Computed values

## CuTlGeS₄ in #82
PET-OMat-S (machine-learned potential) results
lowest optical-branch frequency at the BZ center (negative for an imaginary mode): 64.06 cm^-1

## ScLuTe3 in Cmc21
r2SCAN+rVV10 results
remark: doubtful
electron effective mass m*: 0.63 m0